formula; space group; system; method; remark; total magnetic moment per atom [μ_B/atom]
Ba3IrO6(010) slab; C2/m, #12; 6.0 Å thin film; HSE; not the ground state; 0.30
Fe5Pt2Ni5; C2/m, #12; -; r²SCAN; -; 1.59
FeNi2(001) slab; Cmcm, #63; 8.7 Å thin film; r2SCAN+rVV10; -; 1.51
IrCo3Si2; Pmc21; -; HSE; -; 0.54
MgCe2Cu2(100) slab; P4/mbm, #127; 3.9 Å thin film; LDA (VWN); -; 0.48
Co4PtNi8(100) slab; C2/m, #12; 11.7 Å thin film; r²SCAN; -; 1.09
MnAu3; -; (0001)-oriented film, t ≈ 9 Å, outermost Au atoms replaced with Pt; HSE; -; 1.20
NdBr3; Cmcm; sheet, 2 layers; HSE06+D3(BJ); -; 0.75
Rb3NiO2; -; (100)-oriented film, t ≈ 9 Å, outermost Rb atoms replaced with K; r²SCAN; -; 0.17
PrFe2Si2; I4/mmm; -; GGA-PBEsol; -; 0.33
chromium phosphide; -; (100)-oriented film, t ≈ 9 Å, outermost Cr atoms replaced with Mn; GGA-PBEsol; -; 0.54
FePtNi; -; (100)-oriented film, roughly 8 angstroms thick, using the ordered phase's crystallographic axes, outermost iron atoms replaced by palladium; optB86b-vdW; -; 0.86
CaMnCl6; C2, #5; -; LDA; -; 0.38
Fe2Ir(100) slab; C2/m, #12; 16.7 Å thin film; BEEF-vdW; -; 2.03
Fe4Pt3Ni; P4/mmm, #123; -; GGA-PBEsol; -; 1.60
ilmenite-type cobalt titanate; -; -; revTPSS; -; 0.60
HfCrAuSi2; I-4m2, #119; -; GGA-PBEsol; -; 0.34
chromium antimony trisulfide; Pnma, #62; -; HSE12; -; 0.60
manganese monogermanide(10-11) slab; P6/mmm, #191; 10.8 Å thin film; GGA-PBEsol; -; 0.98
Ir2CoPt; R3m, #160; -; r²SCAN; -; 0.52
LiMnF4(010) slab; P2_1/c, #14; 9.3 Å thin film; r2SCAN+rVV10; -; 0.67
RhCoPt2; R-3m, #166; -; HSE; doubtful: the cells may be in different spin or electronic states, so their differences needn't come from the stated change; 0.68
neodymium oxysulfide; P-3m1, #164; -; r²SCAN; doubtful: the cell isn't fully relaxed; 1.20
Fe2Pt2Ni5; -; (100)-oriented film, thickness ≈ 12 Å, indices referred to the ordered cell; r²SCAN; -; 1.19